Computed values

H at an interstitial site in amorphous In-Sn oxide (In:Sn = 5:1 at. ratio); HSE06 (relaxed in HSE06) (remark: a learned potential made the glass; the activation energy is too high, to judge by measurements on In-Ga-Zn oxides); inter-sample standard deviation of the long-range activation barrier for migration from the deepest site, charge state +1 0.08 eV
H at an interstitial site in amorphous Sn-Zn oxide (Sn:Zn = 1:2 at. ratio); DD-PBE0 (remark: a learned potential made the glass; the activation energy is too high, to judge by measurements on In-Ga-Zn oxides); inter-sample standard deviation of the long-range activation barrier for migration from the deepest site, charge state +1 0.12 eV
H at an interstitial site in amorphous Ga-Zn oxide (Ga:Zn = 1:2 at. ratio); HSE06 (relaxed in HSE06) (remark: a learned potential made the glass; the activation energy is too high, to judge by measurements); inter-sample standard deviation of the long-range activation barrier for migration from the deepest site, charge state +1 0.15 eV
interstitial H in amorphous In-Sn-Zn-O with an In:Sn:Zn atomic ratio of 3:1:2; DD-PBE0 (remark: a learned potential made the glass; the activation energy is too high, to judge by measurements on In-Ga-Zn oxides); inter-sample standard deviation of the long-range activation barrier for migration from the deepest site, charge state +1 0.09 eV